DFT results

crystal	system	functional	remark	segregation energy from substitutional solution in bulk silicon (negative when the solute is bound) [eV]
Au substituting for Si at the Σ5 (001) twist grain boundary in diamond-cubic Si	substituting on the most compressed Si site, charge 0, one solute atom per 1.48 nm²	r²SCAN	not checked against measurements	-0.72